Computed values

magnesium telluride(100) surface [P4_2/mnm, No. 136], 7.8 Å film by TASK → CBM depth below vacuum 1.87 eV
lanthanum titanium trioxide(001) surface [C2/m, No. 12], 11.7 Å film by AM05 → CBM depth below vacuum 1.30 eV
S1 Sb2 Se2 [R-3m, No. 166], nanosheet, 1 layer by r²SCAN+D4 → CBM depth below vacuum 4.78 eV
PaCl4, (001) film, about 8 Å thick, with I for the outermost Cl by r²SCAN → CBM depth below vacuum 4.78 eV
Hf1 Mg1 N2(10-10) surface [R-3m, No. 166], 5.5 Å film by HSE → CBM depth below vacuum 3.95 eV
Ag2 Hg1 I2 S1(100) surface [Cmc2_1, No. 36], 6.8 Å film by r²SCAN+rVV10 → CBM depth below vacuum 4.07 eV
ordered W0.5Mo0.5SeTe, neutral missing Te atom in a sheet, 36-atom cell by HISS (remark: doubtful) → CBM depth below vacuum 4.00 eV
Cu1 S1 Te1 Y1(010) surface [P2_1/c, No. 14], 7.4 Å film by GGA-PBEsol → CBM depth below vacuum 4.32 eV
Ag1 Cs2 S4 V1(010) surface [Fddd, No. 70], 7.0 Å film by r²SCAN → CBM depth below vacuum 2.90 eV
ordered GeS0.4Se0.2Te0.4(010) surface [Cm, No. 8], 5.9 Å film by MS-PBEl → CBM depth below vacuum 4.46 eV
ordered K0.5Na0.5C(010) surface [Pnma, No. 62], 5.4 Å film by HSE → CBM depth below vacuum 0.79 eV
Ca2 Hf1 O4(100) surface [Pbam, No. 55], 11.4 Å film by HSE → CBM depth below vacuum 2.93 eV
Pb3 S2 Se3 Sn2(11-20) surface [R3m, No. 160], 6.3 Å film by r²SCAN (remark: doubtful: the cells may differ in a second way, such as a distortion that only some of them made, so their differences needn't come from the stated change) → CBM depth below vacuum 3.84 eV
Li5NBr2 [Immm], (010) surface, 9.0 Å film by HISS → CBM depth below vacuum 1.45 eV
silicon monophosphide, nanosheet by DFT-LDA → CBM depth below vacuum 4.76 eV
Co1 O3 Rb2(110) surface [Cmce, No. 64], 7.8 Å film by WC (remark: not the ground state) → CBM depth below vacuum 2.77 eV